Calculated properties

Within PBE+D3(BJ), Zr₂S₃Se (P3m1) is found to have an electron band mass of 0.64 mₑ.

Within r2SCAN, α-calcium fluoride (biaxially strained by +0.5% in the (111) plane) is found to have an electron band mass of 0.56 mₑ.

In experiments on unstrained GaSe (phase not stated), the electron mass is 0.5 m_e (in the basal plane, indirect-gap conduction band minimum). γ-gallium selenide (R3m) ((0001) in-plane biaxial strain of +2.4%, no out-of-plane cell relaxation) was studied in r2SCAN, where its electron band mass equals 0.13 mₑ.

Within r2SCAN, Ba2LaNbO6 (C2/m) (-1.5% biaxial strain in the (010) plane) is found to have an electron band mass of 0.81 mₑ.

Within PBE, HfZr₂SiO₈ (P-4m2) is found to have an electron band mass of 0.41 mₑ.

LiHTa₂O₆ (R3) was studied in PBE (remark: doubtful), where its electron band mass equals 1.46 mₑ.

monoclinic magnesium tungstate ((010) in-plane biaxial strain of -3%, no out-of-plane cell relaxation) was studied in r2SCAN, where its electron band mass equals 1.90 mₑ.

MoSeTe (P-6m2) was studied in LDA, where its electron band mass equals 0.71 mₑ.

LuYAl₂O₆ (R32) (biaxially strained by -2% in the (0001) plane) was studied in PBE, where its electron band mass equals 1.09 mₑ.

cubic perovskite yttrium orthoaluminate (Pm-3m) was studied in LDA (VWN), where its electron band mass equals 0.45 mₑ.

Within PBEsol, MgCd4Zn3O8 (Pm) (-1.2% uniaxial strain along [001]) (remark: doubtful: the gap is so narrow that the bands may be inverted) is found to have an electron band mass of 0.07 mₑ.

Within PBE, ScY₂AlO₆ (R3) (remark: doubtful) is found to have an electron band mass of 1.78 mₑ.

Pb2SiO4 (I4/mmm) was studied in r2SCAN, where its electron band mass equals 0.34 mₑ.

Within r2SCAN, In₂TeSe (P3m1) is found to have an electron band mass of 0.10 mₑ.

GeHfO₄ (P2₁/m) (uniaxial strain ε = -1.5% along [100]) was studied in PBEsol, where its electron band mass equals 0.65 mₑ.

scandium tantalate (ScTaO₄) (Cmc2₁) was studied in PBEsol, where its electron band mass equals 2.03 mₑ.

Ba2ZrTiO6 (P4/mmm) was studied in PBE, where its electron band mass equals 0.65 mₑ.

Ge2Sb2S2Te3 (Cm) was studied in LDA (remark: doubtful: the gap is so narrow that the bands may be inverted), where its electron band mass equals 0.13 mₑ.

HfTiSiGeO₈ (I-4m2) (at the lattice parameters of HfZrSiGeO₈) was studied in mBJ (remark: doubtful), where its electron band mass equals 7.37 mₑ.

ScInGa₂O₆ (P3m1) was studied in PBEsol, where its electron band mass equals 0.24 mₑ.

Within r2SCAN, CoCdCr₄O₈ (F-43m) (remark: not the ground state) is found to have an electron band mass of 1.81 mₑ.

Within PBEsol, InGaAl₂O₆ (Cm) is found to have an electron band mass of 0.30 mₑ.

Within PBEsol, Sn₂PF (Pmn2₁) is found to have an electron band mass of 0.21 mₑ.

Ti₂N₂O (Cmc2₁) was studied in rSCAN, where its electron band mass equals 0.91 mₑ.